Within DFT (r2SCAN), a neutral In vacancy (site 6 of 6) in In3AlN4 (Pm) (32-atom cell) is found to have a total spin magnetic moment of the cell of 3 Bohr magnetons and a largest on-site spin moment of 0.710 Bohr magnetons. A (100) slab of W4Mn (I4/m, #87) (3.4 Å film) was studied in hybrid DFT (HSE06), where its calculated VBM–CBM gap equals 0.00 eV. A neutral Ir-on-Ta antisite in TaIrRh (P63/mmc) (36-atom cell, from the pure elements) was studied in r2SCAN+SOC, where its ΔEf equals 2.89 eV. Within EAM (force field), Pd4Au7 (P-1, #2) is found to have a polycrystalline shear modulus in the Voigt-Reuss-Hill approximation of 34.24 GPa, an E_VRH of 96.39 GPa, a Hill-averaged Poisson ratio of 0.408, a longitudinal sound velocity vl (polycrystalline) of 3.607 km/s, a polycrystalline transverse sound velocity of 1.425 km/s and a Debye temperature ΘD from the average sound velocity of 190.2 K.